Simulation summary

r²SCAN gives tetragonal Na2ZnP2O7 (space group P42/mnm) a magnetization M of 0.0 μB per atom.
r²SCAN gives monoclinic AgNiO2 (space group P21/m) a formation energy from the elements of -0.8 eV atom⁻¹.